With ωB97M-V/C-PCM//B3LYP-D4, we obtain for Ga–Sb bond scission in Ga(OH)2(H2O)-SbH2, a molecular model of GaSb, via acidic hydrolysis with H3O⁺ in water (3 further explicit waters, etchant at 1 mol/L, hydrolysis) (remark: this method missed its lab check; the metal has fewer neighbors than in many solids, so may react far more easily than its film; the metal may hold too few waters; ωB97M-V's barriers on metals are below measured ones) a Gibbs energy barrier at 25 °C (largest rise from the reactants or any minimum reached first) of 115.7 kJ/mol and a log10 of the Eyring rate per bond in s⁻¹ (25 °C, 1 mol/L of etchant) of -7.5. With PBE0-D3(BJ)/SMD//B3LYP-D4, we obtain for the Si–Si bond-breaking reaction of F⁻ with SiH2(OH)-Si(SiH3)2GeH3, a cluster model for SiGe, in water (3 further explicit waters, etchant at 1 mol/L, associative path) (remark: this method missed its lab check) a Gibbs energy barrier at 25 °C (largest rise from the reactants or any minimum reached first) of 41.2 kJ/mol and a log10 of the Eyring rate per bond in s⁻¹ (25 °C, 1 mol/L of etchant) of 5.6.